ωB97X-D3(BJ) run on transition structure for formation of MoO2(CH3)Cl and In(CH3)2Cl via gas-phase ligand exchange of MoO2Cl2 with In(CH3)3, singlet PES finished: breaking Mo–Cl bond length = 2.26 angstrom, Mayer bond order of the scissile molybdenum–chlorine bond = 1.03, breaking In–C bond length = 2.22 angstrom, Mayer bond order of the scissile indium–carbon bond = 0.76, bond-forming Mo···C distance = 2.98 angstrom, Mayer bond order of the forming Mo-C bond = 0.29
ωB97X-D3(BJ) run on Mo(OH)3Cl2 + H2O → Mo(OH)4Cl + HCl (gas-phase protonolysis) finished: distance between the Mo and Cl atoms of the reacting bond in the first reactant = 2.41 angstrom, Mayer bond index for the Mo-Cl bond that reacts in the first reactant = 0.86, atomic charge of Mo in the first reactant from Hirshfeld population analysis = 0.87 e, r(H-O) for the reacting bond of reactant 2 = 0.96 angstrom, Mayer bond order of the reacting H-O bond in the second reactant = 1.00
ωB97X-D3(BJ) run on transition state of the gas-phase protolysis MoCp2Cl2 + N2H4 → Mo(NH2NH)Cp2Cl + HCl, step 2 of 2 on the singlet surface finished: Mo-Cl internuclear distance for the bond broken in going from reactants to products = 4.52 angstrom, Mayer bond order (MBO) of the Mo–Cl bond cleaved during the reaction = 0.00, H-N internuclear distance for the bond broken in going from reactants to products = 2.45 angstrom, Mayer bond order (MBO) of the H–N bond cleaved during the reaction = 0.00, Mo-N bond distance (bond that forms during the reaction) = 2.03 angstrom, Mo–N Mayer BO (bond made in the reaction) = 0.95
ωB97X-D3(BJ) run on the gas-phase insertion MoO2Cl2 + GeH2 → MoO2(GeH2Cl)Cl finished: distance in the product between the formerly bonded Mo and Cl atoms = 3.62 angstrom, MBO of the broken Mo–Cl bond in the product = 0.06, new Mo–Ge bond length in the product = 2.57 angstrom, Mayer bond order (MBO) of the newly formed Mo–Ge bond in the product = 0.89, new Ge–Cl bond length in the product = 2.16 angstrom, Mayer bond order (MBO) of the newly formed Ge–Cl bond in the product = 1.00